First-principles data

r²SCAN+rVV10 predicts that Pd (001) on top of CaF₂ (111) (fluorite type) (remark: this method failed a lab check: a work of adhesion's change between two substrates) has an ideal work of separation (W_sep) of 0.570 J/m², a W_adh (upper limit 2 × metal surface energy) of 0.572 J/m² and an equilibrium wetting angle θeq of 137 °.
r²SCAN+rVV10 predicts that P213 CoSi(100) on Pnma BiF3(100), fit 2 has a shortest nearest-neighbour distance across the interface of 1.68 Å and a potential step due to the interface dipole of -0.240 eV.
Measurements on Al2O3 (R-3c) find a bulk modulus of 250 GPa (ceramic, 293 K, 99.8% Al2O3, 0.2% MgO, 96% dense). DFT-r2SCAN gives α-aluminum(III) oxide a compression modulus of 256 GPa.
r²SCAN+rVV10 with HSE06 band edges gives P-3m1 SrZn2As2(10-11) on Fd-3m Ge(100), fit 2 a band offset VBM(SrZn₂As₂) − VBM(Ge) of -0.120 eV and a band offset CBM(SrZn₂As₂) − CBM(Ge) of 0.296 eV.
r²SCAN+rVV10 gives a VB₂ (101̄1) [P6/mmm]/GeSe (100) [Pnma] stack, coincidence cell 2 a shortest nearest-neighbour distance across the interface of 1.99 Å and a potential step due to the interface dipole of 0.649 eV.
r²SCAN+rVV10 with HSE06 band edges predicts that P63/mmc MoSe2(0001) on P-3m1 SrMg2Sb2(10-11) has a band offset VBM(MoSe₂) − VBM(SrMg₂Sb₂) of -1.15 eV and a band offset CBM(MoSe₂) − CBM(SrMg₂Sb₂) of -1.04 eV.
r²SCAN+rVV10 with HSE06 band edges gives a CoSi (111) [P2₁3]/MoS₂ (0001) [R3m] stack (remark: this method failed a lab check: a barrier's change between two metals on one substrate) an n-type Schottky barrier of 0.636 eV and a p-type Schottky barrier of 0.775 eV.
r²SCAN+rVV10 predicts that a BaO (100) [Fm3̄m]/Cu₂ZnSnS₄ (001) [I4̄] stack, coincidence cell 2 has a separation work of 1.15 J/m², a shortest nearest-neighbour distance across the interface of 1.88 Å and a potential step due to the interface dipole of -2.72 eV.
r²SCAN+rVV10 with HSE06 band edges gives an Ag (111) [Fm3̄m]/MgNb₂O₆ (100) [Pbcn] stack (remark: this method failed a lab check: a barrier's change between two metals on one substrate) an n-type Schottky barrier of 2.03 eV and a p-type Schottky barrier of 3.16 eV.
DFT-r2SCAN predicts that tetragonal Mn-Ga compound MnGa₂ (space group P4/mmm) has a formation energy per atom of -0.16 eV atom⁻¹.
r²SCAN+rVV10 predicts that an Ag (111) [Fm3̄m]/CuCl (110) [F4̄3m] stack (remark: this method failed a lab check: work of separation) has a separation work of 0.931 J/m².
r²SCAN+rVV10 gives a Hf (101̄1) [P6₃/mmc]/BiNbO₄ (010) [Pnna] stack (remark: this method failed a lab check: work of separation) a separation work of 3.18 J/m².
r²SCAN+rVV10 gives a Mo₃Ge (111) [Pm3̄n]/SrZnO₂ (001) [Pnma] stack a shortest nearest-neighbour distance across the interface of 1.94 Å and a potential step due to the interface dipole of 0.445 eV.
DFT-r2SCAN predicts that CoRe on amorphous Al2O3 (remark: a learned potential made the glass; this method failed a lab check: effective work function on HfO₂) has an effective gate work function φm,eff of 4.43 eV.
r²SCAN+rVV10 with HSE06 band edges predicts that a GeTe (112̄0) [R3m]/LaAlO₃ (110) [Pm3̄m] stack has a band offset VBM(GeTe) − VBM(LaAlO₃) of 3.49 eV and a band offset CBM(GeTe) − CBM(LaAlO₃) of -0.670 eV.
r²SCAN+rVV10 gives a Tb (0001) [P6₃/mmc]/MgPd (110) [Pm3̄m] stack a separation work of 2.51 J/m², a shortest nearest-neighbour distance across the interface of 2.81 Å and a Φ(Tb) − Φ(MgPd) of -0.832 eV.